Calculated properties

r2SCAN+rVV10 run on 2H-NbS2 (space group P63/mmc, no. 194), NM calculation finished: atomic volume = 19.4 Å³ per atom
r²SCAN run on Be7C2N2 (space group Fd-3m) finished: atomic volume = 6.7 Å³ per atom
r²SCAN run on MnSi62S (space group R3m, no. 160) finished: atomic volume = 20.2 Å³ per atom
r²SCAN run on CaGeSCl (space group P-3m1, no. 164) finished: atomic volume = 26.2 Å³ per atom
r2SCAN+U+rVV10 run on PbCu2O4 (space group I41/a, no. 88) finished: atomic volume = 10.8 Å³ per atom
HSEsol run on GdAg4Ir3(SO4)8 (space group C2/m, no. 12) finished: atomic volume = 13.0 Å³ per atom
r²SCAN run on Ca3ZnO4 (space group P3121, no. 152) finished: atomic volume = 13.2 Å³ per atom
HSE06+D3 run on BaCu2Te2 (space group Pnma, no. 62) finished: atomic volume = 24.4 Å³ per atom
r²SCAN run on BaMg3Ga2Ge2O10ClF (space group P21, no. 4) finished: atomic volume = 13.4 Å³ per atom
r²SCAN run on MgGa4SnTe4I4 (space group P3m1) finished: atomic volume = 34.8 Å³ per atom
r2SCAN+rVV10 run on Si2SeS3 (space group P42/nmc) finished: atomic volume = 23.2 Å³ per atom
r²SCAN run on NaNb9C6Se6 (space group P-31m, no. 162) finished: atomic volume = 16.5 Å³ per atom